Simulation summary

| formula | symmetry | method | remark | result |
|---|---|---|---|---|
| C2Cl4N3Sb | Cmcm, orthorhombic | rVV10 | - | lowest Γ-point phonon frequency excluding acoustic modes (imaginary reported as negative) -79.88 cm⁻¹ |
| AuCaSb | P63mc, hexagonal | rVV10 | doubtful: it includes the strain energy of another functional's geometry | E_form -0.78 eV per atom |